* NbNiPd in Pmmn: DFT-r2SCAN formation energy -0.3 eV/atom
* AuRh2Y4 in R-3m: DFT-r2SCAN ⟨V_Bader⟩(Y) 16.9 Å3, ⟨V_Bader⟩(Rh) 34.1 Å3, ⟨V_Bader⟩(Au) 28.0 Å3